Simulation summary

crystal	case	method	remark	result
wet chemical oxidation of the Si-Ge bond in SiGe (cluster model Si(OH)2F-GeH3) by HO2⁻ in water	3 additional explicit water molecules, 1 M etchant, stepwise oxidation	ωB97M-V/SMD//B3LYP-D4	this method missed its lab check; the vibrations don't confirm a saddle; ωB97M-V's barriers for Ge and SiGe are far above those from measured etch rates	in vacuo electronic energy contribution to the free energy of activation at 25 °C 18.8 kJ mol⁻¹; continuum solvation contribution to ΔG‡ at 25 °C 10.9 kJ mol⁻¹; zero-point energy contribution to the Gibbs free energy of activation at 25 °C -2.1 kJ mol⁻¹; thermal correction to ΔH‡ at 25 °C (ZPE not included) -3.3 kJ mol⁻¹; activation entropy term −TΔS‡ at 25 °C 8.4 kJ mol⁻¹
H3O⁺-promoted hydrolysis of the Si–N bond of the Si3N4 model cluster SiF3-NHSi(NH2)3 in water	3 additional explicit water molecules, 1 M etchant, associative mechanism	ωB97M-V/SMD//B3LYP-D4	this method missed its lab check; ωB97M-V's Si-N barriers are far below those from measured etch rates	in vacuo electronic energy contribution to the free energy of activation at 25 °C 3.2 kJ mol⁻¹; continuum solvation contribution to ΔG‡ at 25 °C 38.8 kJ mol⁻¹; zero-point energy contribution to the Gibbs free energy of activation at 25 °C -11.2 kJ mol⁻¹; thermal correction to ΔH‡ at 25 °C (ZPE not included) -2.9 kJ mol⁻¹; activation entropy term −TΔS‡ at 25 °C 5.7 kJ mol⁻¹
Si-C bond scission of SiF3-CH2F by water in aqueous solution (cluster model of an as-made or plasma-exposed low-k film)	associative pathway in pure water, 3 extra explicit H2O	ωB97M-V/SMD//B3LYP-D4	this method missed its lab check	in vacuo electronic energy contribution to the free energy of activation at 25 °C 146.1 kJ mol⁻¹; continuum solvation contribution to ΔG‡ at 25 °C -59.7 kJ mol⁻¹; zero-point energy contribution to the Gibbs free energy of activation at 25 °C -2.5 kJ mol⁻¹; thermal correction to ΔH‡ at 25 °C (ZPE not included) -1.9 kJ mol⁻¹; activation entropy term −TΔS‡ at 25 °C 48.2 kJ mol⁻¹
Si–Si bond rupture on H₂O attack in aqueous medium (silicon represented by the cluster SiF3–SiH2SiH3)	associative pathway in pure water, 3 extra explicit H2O	ωB97M-V/SMD//B3LYP-D4	this method missed its lab check	in vacuo electronic energy contribution to the free energy of activation at 25 °C 118.7 kJ mol⁻¹; continuum solvation contribution to ΔG‡ at 25 °C -74.3 kJ mol⁻¹; zero-point energy contribution to the Gibbs free energy of activation at 25 °C -0.5 kJ mol⁻¹; thermal correction to ΔH‡ at 25 °C (ZPE not included) -0.7 kJ mol⁻¹; activation entropy term −TΔS‡ at 25 °C 43.0 kJ mol⁻¹
cleavage of the Si–O bond in Si(CH2CH2CF3)(CH3)2-OSiH3 (a model cluster for a silylated oxide or low-k dielectric) by aqueous OH⁻	3 additional explicit water molecules, 1 M etchant, associative mechanism	ωB97M-V/SMD//B3LYP-D4	this method missed its lab check	in vacuo electronic energy contribution to the free energy of activation at 25 °C -72.0 kJ mol⁻¹; continuum solvation contribution to ΔG‡ at 25 °C 68.1 kJ mol⁻¹; zero-point energy contribution to the Gibbs free energy of activation at 25 °C 11.9 kJ mol⁻¹; thermal correction to ΔH‡ at 25 °C (ZPE not included) -3.4 kJ mol⁻¹; activation entropy term −TΔS‡ at 25 °C 65.1 kJ mol⁻¹
peracetic acid-mediated oxidation of the Ge–H bond of Ge(GeH3)(SiH3)2-H (a molecular model of SiGe) in water	3 additional explicit water molecules, 1 M etchant, single-step oxidation	ωB97M-V/SMD//B3LYP-D4	this method missed its lab check; B3LYP-D4 and ωB97M-V disagree, so the saddle may be misplaced; probably too high, as this functional overestimates saddles with a long O-O bond; ωB97M-V's barriers for Ge and SiGe are far above those from measured etch rates	in vacuo electronic energy contribution to the free energy of activation at 25 °C 95.5 kJ mol⁻¹; continuum solvation contribution to ΔG‡ at 25 °C -20.1 kJ mol⁻¹; zero-point energy contribution to the Gibbs free energy of activation at 25 °C -5.3 kJ mol⁻¹; thermal correction to ΔH‡ at 25 °C (ZPE not included) 3.8 kJ mol⁻¹; activation entropy term −TΔS‡ at 25 °C 45.6 kJ mol⁻¹
aqueous cleavage of the Si-O bond of Si(CH3)2-O in the ring Si(CH3)2O(SiH2O) (a cluster model of a low-k organosilicate) by F⁻	3 additional explicit water molecules, 1 M etchant, associative mechanism	ωB97M-V/SMD//B3LYP-D4	this method missed its lab check	in vacuo electronic energy contribution to the free energy of activation at 25 °C -56.7 kJ mol⁻¹; continuum solvation contribution to ΔG‡ at 25 °C 31.8 kJ mol⁻¹; zero-point energy contribution to the Gibbs free energy of activation at 25 °C 6.3 kJ mol⁻¹; thermal correction to ΔH‡ at 25 °C (ZPE not included) 0.8 kJ mol⁻¹; activation entropy term −TΔS‡ at 25 °C 52.4 kJ mol⁻¹
Ge–O scission by HF2⁻(aq) in the Ge(OH)3-OSiH3 cluster representing the oxide of SiGe	4 additional explicit water molecules, 1 M etchant, associative mechanism	ωB97M-V/SMD//B3LYP-D4	this method missed its lab check	in vacuo electronic energy contribution to the free energy of activation at 25 °C -67.2 kJ mol⁻¹; continuum solvation contribution to ΔG‡ at 25 °C 33.1 kJ mol⁻¹; zero-point energy contribution to the Gibbs free energy of activation at 25 °C 11.9 kJ mol⁻¹; thermal correction to ΔH‡ at 25 °C (ZPE not included) -1.7 kJ mol⁻¹; activation entropy term −TΔS‡ at 25 °C 59.9 kJ mol⁻¹
aqueous-phase scission of the germanium–oxygen bond in Ge(OH)3-OGe(OH)3 (a molecular model for GeO2) by H3PO4	2 additional explicit water molecules, 1 M etchant, associative mechanism	ωB97M-V/SMD//B3LYP-D4	this method missed its lab check	in vacuo electronic energy contribution to the free energy of activation at 25 °C -127.0 kJ mol⁻¹; continuum solvation contribution to ΔG‡ at 25 °C 94.9 kJ mol⁻¹; zero-point energy contribution to the Gibbs free energy of activation at 25 °C 3.5 kJ mol⁻¹; thermal correction to ΔH‡ at 25 °C (ZPE not included) -6.0 kJ mol⁻¹; activation entropy term −TΔS‡ at 25 °C 69.6 kJ mol⁻¹
aqueous HF attack on the Si-H bond of Si(SiH3)2(OH)-H, a cluster model of silicon, in the presence of H3O⁺	reactants plus 3 explicit H2O, preformed etchant complex conc. 1 M, associative mechanism	ωB97M-V/SMD//B3LYP-D4	this method missed its lab check	in vacuo electronic energy contribution to the free energy of activation at 25 °C -11.4 kJ mol⁻¹; continuum solvation contribution to ΔG‡ at 25 °C 32.7 kJ mol⁻¹; zero-point energy contribution to the Gibbs free energy of activation at 25 °C -2.4 kJ mol⁻¹; thermal correction to ΔH‡ at 25 °C (ZPE not included) 3.3 kJ mol⁻¹; activation entropy term −TΔS‡ at 25 °C 45.1 kJ mol⁻¹
solution-phase Si-Si bond oxidation of Si(SiH3)F2-SiH3 (Si cluster model, oxidizer: H2O2, solvent: water)	stepwise oxidation mechanism, +1 explicit H2O, 1 M etchant	ωB97M-V/SMD//B3LYP-D4	this method missed its lab check	in vacuo electronic energy contribution to the free energy of activation at 25 °C 121.9 kJ mol⁻¹; continuum solvation contribution to ΔG‡ at 25 °C -80.0 kJ mol⁻¹; zero-point energy contribution to the Gibbs free energy of activation at 25 °C 7.0 kJ mol⁻¹; thermal correction to ΔH‡ at 25 °C (ZPE not included) -1.3 kJ mol⁻¹; activation entropy term −TΔS‡ at 25 °C 51.2 kJ mol⁻¹
SiGe etching by aqueous HF2⁻ plus NH4⁺ (cluster SiH3-GeH3, Si-Ge bond broken)	reactants plus 3 explicit H2O, preformed etchant complex conc. 1 M, associative mechanism	ωB97M-V/SMD//B3LYP-D4	this method missed its lab check; rough, as its top isn't a saddle; ωB97M-V's barriers for Ge and SiGe are far above those from measured etch rates	in vacuo electronic energy contribution to the free energy of activation at 25 °C 91.3 kJ mol⁻¹; continuum solvation contribution to ΔG‡ at 25 °C -54.1 kJ mol⁻¹; zero-point energy contribution to the Gibbs free energy of activation at 25 °C 2.2 kJ mol⁻¹; thermal correction to ΔH‡ at 25 °C (ZPE not included) 2.5 kJ mol⁻¹; activation entropy term −TΔS‡ at 25 °C 39.3 kJ mol⁻¹
scission of the Si-N bond of Si(NH2)2(OH)-NHSiH3 (a Si3N4 model cluster) by HF2⁻ in aqueous solution	no explicit water beyond the model, etchant concentration 1 mol·L⁻¹, associative mechanism	ωB97M-V/SMD//B3LYP-D4	this method missed its lab check; probably overstates the barrier, as another protonated group would leave first; with so few waters the barrier may be far off; ωB97M-V's Si-N barriers are far below those from measured etch rates	in vacuo electronic energy contribution to the free energy of activation at 25 °C -0.5 kJ mol⁻¹; continuum solvation contribution to ΔG‡ at 25 °C 81.9 kJ mol⁻¹; zero-point energy contribution to the Gibbs free energy of activation at 25 °C -11.9 kJ mol⁻¹; thermal correction to ΔH‡ at 25 °C (ZPE not included) 0.4 kJ mol⁻¹; activation entropy term −TΔS‡ at 25 °C 0.2 kJ mol⁻¹
aqueous cleavage of the B-O bond of [BF3-OH]⁻ by HF with H3O⁺	1 M pre-complexed etchant, +3 explicit H2O, direct reaction, no adduct formed	ωB97M-V/SMD//B3LYP-D4	this method missed its lab check	in vacuo electronic energy contribution to the free energy of activation at 25 °C 77.7 kJ mol⁻¹; continuum solvation contribution to ΔG‡ at 25 °C 17.6 kJ mol⁻¹; zero-point energy contribution to the Gibbs free energy of activation at 25 °C -7.7 kJ mol⁻¹; thermal correction to ΔH‡ at 25 °C (ZPE not included) 5.8 kJ mol⁻¹; activation entropy term −TΔS‡ at 25 °C -12.3 kJ mol⁻¹
aqueous cleavage of the Si-O bond of Si-OH at a corner of the cube Si8O12, whose other corners bear H (a cluster model of SiO2) by HF	3 additional explicit water molecules, 1 M etchant, associative mechanism	ωB97M-V/SMD//B3LYP-D4	this method missed its lab check	in vacuo electronic energy contribution to the free energy of activation at 25 °C 42.5 kJ mol⁻¹; continuum solvation contribution to ΔG‡ at 25 °C -36.3 kJ mol⁻¹; zero-point energy contribution to the Gibbs free energy of activation at 25 °C 3.3 kJ mol⁻¹; thermal correction to ΔH‡ at 25 °C (ZPE not included) 0.3 kJ mol⁻¹
the aqueous cleavage of the In-N bond of InCl2(H2O)-NHIn(OH)2(H2O) (a cluster model of InN) by HF	3 further explicit waters, etchant at 1 mol/L, a path on which the metal first binds the new group	ωB97M-V/SMD//B3LYP-D4	this method missed its lab check; the metal has fewer neighbors than in many solids, so may react far more easily than its film; the metal may hold too few waters; ωB97M-V's barriers on metals are below measured ones; forms with a further bridge, which can be much lower, were left out	in vacuo electronic energy contribution to the free energy of activation at 25 °C 82.8 kJ mol⁻¹; continuum solvation contribution to ΔG‡ at 25 °C -8.4 kJ mol⁻¹; zero-point energy contribution to the Gibbs free energy of activation at 25 °C -11.6 kJ mol⁻¹; thermal correction to ΔH‡ at 25 °C (ZPE not included) 3.7 kJ mol⁻¹; activation entropy term −TΔS‡ at 25 °C -9.6 kJ mol⁻¹
Si etch reaction in which HF(aq) and H3O⁺(aq) cleave the Si-Si bond of the model cluster SiH(SiH3)(OH)-SiH3	reactants plus 3 explicit H2O, preformed etchant complex conc. 1 M, associative mechanism	ωB97M-V/SMD//B3LYP-D4	this method missed its lab check	in vacuo electronic energy contribution to the free energy of activation at 25 °C 152.2 kJ mol⁻¹; continuum solvation contribution to ΔG‡ at 25 °C -112.4 kJ mol⁻¹; zero-point energy contribution to the Gibbs free energy of activation at 25 °C 13.1 kJ mol⁻¹; thermal correction to ΔH‡ at 25 °C (ZPE not included) -0.8 kJ mol⁻¹; activation entropy term −TΔS‡ at 25 °C 56.2 kJ mol⁻¹
aqueous-phase scission of the silicon–oxygen bond in SiF3-OSi(OH)3 (a molecular model for SiO2) by the OH⁻ ion	+1 explicit H2O, [etchant] = 1 M, associative route	ωB97M-V/SMD//B3LYP-D4	this method missed its lab check; with so few waters the barrier may be far off	in vacuo electronic energy contribution to the free energy of activation at 25 °C 96.3 kJ mol⁻¹; continuum solvation contribution to ΔG‡ at 25 °C -3.3 kJ mol⁻¹; zero-point energy contribution to the Gibbs free energy of activation at 25 °C -9.2 kJ mol⁻¹; thermal correction to ΔH‡ at 25 °C (ZPE not included) -3.5 kJ mol⁻¹; activation entropy term −TΔS‡ at 25 °C 8.3 kJ mol⁻¹
Si(OSiH3)(OH)F-OSiH3 + 2 HF reaction (aqueous, Si-O cleavage, SiO2 cluster model)	reactants plus 3 explicit H2O, preformed etchant complex conc. 1 M, associative mechanism	ωB97M-V/SMD//B3LYP-D4	this method missed its lab check	in vacuo electronic energy contribution to the free energy of activation at 25 °C -12.4 kJ mol⁻¹; continuum solvation contribution to ΔG‡ at 25 °C -15.4 kJ mol⁻¹; zero-point energy contribution to the Gibbs free energy of activation at 25 °C 14.0 kJ mol⁻¹; thermal correction to ΔH‡ at 25 °C (ZPE not included) -3.5 kJ mol⁻¹; activation entropy term −TΔS‡ at 25 °C 64.9 kJ mol⁻¹
aqueous cleavage of the Si-O bond of Si(OH)2-O in the ring Si(OH)2O(SiH2O)3 (a cluster model of SiO2) by OH⁻ with N(CH3)4⁺	reactants plus 3 explicit H2O, preformed etchant complex conc. 1 M, associative mechanism	ωB97M-V/SMD//B3LYP-D4	this method missed its lab check	in vacuo electronic energy contribution to the free energy of activation at 25 °C 30.3 kJ mol⁻¹; continuum solvation contribution to ΔG‡ at 25 °C 27.2 kJ mol⁻¹; zero-point energy contribution to the Gibbs free energy of activation at 25 °C -5.8 kJ mol⁻¹; thermal correction to ΔH‡ at 25 °C (ZPE not included) -2.0 kJ mol⁻¹; activation entropy term −TΔS‡ at 25 °C 3.1 kJ mol⁻¹
the aqueous cleavage of the Si-Si bond of SiF3-SiH2F (a cluster model of silicon) by HF	3 further explicit waters, etchant at 1 mol/L, associative path	ωB97M-V/SMD//B3LYP-D4	this method missed its lab check	in vacuo electronic energy contribution to the free energy of activation at 25 °C 200.7 kJ mol⁻¹; continuum solvation contribution to ΔG‡ at 25 °C -97.5 kJ mol⁻¹; zero-point energy contribution to the Gibbs free energy of activation at 25 °C -6.0 kJ mol⁻¹; thermal correction to ΔH‡ at 25 °C (ZPE not included) -3.2 kJ mol⁻¹; activation entropy term −TΔS‡ at 25 °C 6.2 kJ mol⁻¹
Si-Si bond cleavage in SiH(OSiH3)(SiH3)-SiH3 (a cluster model of the native oxide on silicon) by HF2⁻ in aqueous solution	3 additional explicit water molecules, 1 M etchant, associative mechanism	ωB97M-V/SMD//B3LYP-D4	this method missed its lab check	in vacuo electronic energy contribution to the free energy of activation at 25 °C -29.7 kJ mol⁻¹; continuum solvation contribution to ΔG‡ at 25 °C 43.8 kJ mol⁻¹; zero-point energy contribution to the Gibbs free energy of activation at 25 °C -1.2 kJ mol⁻¹; thermal correction to ΔH‡ at 25 °C (ZPE not included) -0.9 kJ mol⁻¹; activation entropy term −TΔS‡ at 25 °C 56.0 kJ mol⁻¹
the aqueous cleavage of the Ge-Ge bond of GeH3-GeH3 (a cluster model of germanium) by acid hydrolysis with H3O⁺	3 further explicit waters, etchant at 1 mol/L, direct path with no adduct	ωB97M-V/SMD//B3LYP-D4	this method missed its lab check; ωB97M-V's barriers for Ge and SiGe are far above those from measured etch rates	in vacuo electronic energy contribution to the free energy of activation at 25 °C 160.8 kJ mol⁻¹; continuum solvation contribution to ΔG‡ at 25 °C -13.6 kJ mol⁻¹; zero-point energy contribution to the Gibbs free energy of activation at 25 °C -3.4 kJ mol⁻¹; thermal correction to ΔH‡ at 25 °C (ZPE not included) -1.2 kJ mol⁻¹; activation entropy term −TΔS‡ at 25 °C 50.0 kJ mol⁻¹
HF-induced splitting of SiF3-N(CH3)2 (SiCN model cluster) at its Si–N bond with H3O⁺ as co-reactant under aqueous conditions	reactants plus 3 explicit H2O, preformed etchant complex conc. 1 M, associative mechanism	ωB97M-V/SMD//B3LYP-D4	this method missed its lab check; ωB97M-V's Si-N barriers are far below those from measured etch rates	in vacuo electronic energy contribution to the free energy of activation at 25 °C 146.8 kJ mol⁻¹; continuum solvation contribution to ΔG‡ at 25 °C -63.9 kJ mol⁻¹; zero-point energy contribution to the Gibbs free energy of activation at 25 °C -8.0 kJ mol⁻¹; thermal correction to ΔH‡ at 25 °C (ZPE not included) 1.8 kJ mol⁻¹; activation entropy term −TΔS‡ at 25 °C -5.9 kJ mol⁻¹
the aqueous cleavage of the Ge-O bond of Ge(OH)3-OGe(OH)3 (a cluster model of GeO2) by acid hydrolysis with H3O⁺	no further explicit waters, etchant at 1 mol/L, associative path	ωB97M-V/SMD//B3LYP-D4	this method missed its lab check; with so few waters the barrier may be far off	in vacuo electronic energy contribution to the free energy of activation at 25 °C 16.5 kJ mol⁻¹; continuum solvation contribution to ΔG‡ at 25 °C 37.0 kJ mol⁻¹; zero-point energy contribution to the Gibbs free energy of activation at 25 °C 0.9 kJ mol⁻¹; thermal correction to ΔH‡ at 25 °C (ZPE not included) -1.4 kJ mol⁻¹; activation entropy term −TΔS‡ at 25 °C 3.6 kJ mol⁻¹
the aqueous cleavage of the Al-N bond of Al(NH2)2(NH3)-NHAl(NH2)2(NH3) (a cluster model of AlN) by H3PO4	3 further explicit waters, etchant at 1 mol/L, a path on which the metal first binds the new group	ωB97M-V/SMD//B3LYP-D4	this method missed its lab check; the metal has fewer neighbors than in many solids, so may react far more easily than its film; the metal may hold too few waters; ωB97M-V's barriers on metals are below measured ones; forms with a further bridge, which can be much lower, were left out	in vacuo electronic energy contribution to the free energy of activation at 25 °C -75.7 kJ mol⁻¹; continuum solvation contribution to ΔG‡ at 25 °C 140.4 kJ mol⁻¹; zero-point energy contribution to the Gibbs free energy of activation at 25 °C -5.9 kJ mol⁻¹; thermal correction to ΔH‡ at 25 °C (ZPE not included) -0.1 kJ mol⁻¹; activation entropy term −TΔS‡ at 25 °C 0.2 kJ mol⁻¹
Si–Si bond rupture on H₂O attack in aqueous medium (silicon represented by the cluster Si(SiH3)F2–SiH3)	microsolvated with 1 extra H2O, in neat H2O, adduct-free direct route	ωB97M-V/SMD//B3LYP-D4	this method missed its lab check	in vacuo electronic energy contribution to the free energy of activation at 25 °C 181.9 kJ mol⁻¹; continuum solvation contribution to ΔG‡ at 25 °C -114.6 kJ mol⁻¹; zero-point energy contribution to the Gibbs free energy of activation at 25 °C 2.4 kJ mol⁻¹; thermal correction to ΔH‡ at 25 °C (ZPE not included) -3.0 kJ mol⁻¹; activation entropy term −TΔS‡ at 25 °C 40.3 kJ mol⁻¹
aqueous cleavage of the Si-O bond of Si(C(CH3)3)(CH3)2-OSiH3 (a cluster model of a silylated oxide or low-k film) by HF with H3O⁺	1 M pre-complexed etchant, +3 explicit H2O, direct reaction, no adduct formed	ωB97M-V/SMD//B3LYP-D4	this method missed its lab check	in vacuo electronic energy contribution to the free energy of activation at 25 °C -25.5 kJ mol⁻¹; continuum solvation contribution to ΔG‡ at 25 °C 58.2 kJ mol⁻¹; zero-point energy contribution to the Gibbs free energy of activation at 25 °C 10.4 kJ mol⁻¹; thermal correction to ΔH‡ at 25 °C (ZPE not included) 0.3 kJ mol⁻¹; activation entropy term −TΔS‡ at 25 °C 55.9 kJ mol⁻¹
oxidation of the Si–H bond in Si(OH)3-H by ClO⁻ in water	3 additional explicit water molecules, 1 M etchant, stepwise oxidation	ωB97M-V/SMD//B3LYP-D4	this method missed its lab check; only the oxidant's O transfer was searched, and its Cl transfer may be much faster	in vacuo electronic energy contribution to the free energy of activation at 25 °C -61.6 kJ mol⁻¹; continuum solvation contribution to ΔG‡ at 25 °C 61.0 kJ mol⁻¹; zero-point energy contribution to the Gibbs free energy of activation at 25 °C 14.4 kJ mol⁻¹; thermal correction to ΔH‡ at 25 °C (ZPE not included) -5.2 kJ mol⁻¹; activation entropy term −TΔS‡ at 25 °C 63.9 kJ mol⁻¹
aqueous oxidation of the Si-H bond of SiH-H on an edge of a ten-atom cage cut from silicon and capped with H, as on a (100) face (a cluster model of silicon) by peracetic acid with HF	concerted oxidation pathway, 3 extra explicit waters, 1 mol L⁻¹ pre-associated etchant	ωB97M-V/SMD//B3LYP-D4	this method missed its lab check	in vacuo electronic energy contribution to the free energy of activation at 25 °C 97.7 kJ mol⁻¹; continuum solvation contribution to ΔG‡ at 25 °C -12.8 kJ mol⁻¹; zero-point energy contribution to the Gibbs free energy of activation at 25 °C -7.0 kJ mol⁻¹; thermal correction to ΔH‡ at 25 °C (ZPE not included) 1.4 kJ mol⁻¹; activation entropy term −TΔS‡ at 25 °C 53.7 kJ mol⁻¹
the aqueous cleavage of the Ge-Ge bond of Ge(OGeH3)(GeH3)2-GeH3 (a cluster model of germanium under its native oxide) by OH⁻	3 further explicit waters, etchant at 1 mol/L, direct path with no adduct	ωB97M-V/SMD//B3LYP-D4	this method missed its lab check; ωB97M-V's barriers for Ge and SiGe are far above those from measured etch rates	in vacuo electronic energy contribution to the free energy of activation at 25 °C -51.2 kJ mol⁻¹; continuum solvation contribution to ΔG‡ at 25 °C 75.3 kJ mol⁻¹; zero-point energy contribution to the Gibbs free energy of activation at 25 °C 0.0 kJ mol⁻¹; thermal correction to ΔH‡ at 25 °C (ZPE not included) -2.2 kJ mol⁻¹; activation entropy term −TΔS‡ at 25 °C 60.9 kJ mol⁻¹
the aqueous cleavage of the Si-Si bond of SiH(OH)-Si on an edge of a ten-atom cage cut from silicon and capped with H, as on a (100) face (a cluster model of silicon) by HF2⁻ with NH4⁺	3 further explicit waters, etchant at 1 mol/L, its parts already together, associative path	ωB97M-V/SMD//B3LYP-D4	this method missed its lab check	in vacuo electronic energy contribution to the free energy of activation at 25 °C 17.4 kJ mol⁻¹; continuum solvation contribution to ΔG‡ at 25 °C -16.3 kJ mol⁻¹; zero-point energy contribution to the Gibbs free energy of activation at 25 °C 6.9 kJ mol⁻¹; thermal correction to ΔH‡ at 25 °C (ZPE not included) -0.1 kJ mol⁻¹; activation entropy term −TΔS‡ at 25 °C 53.7 kJ mol⁻¹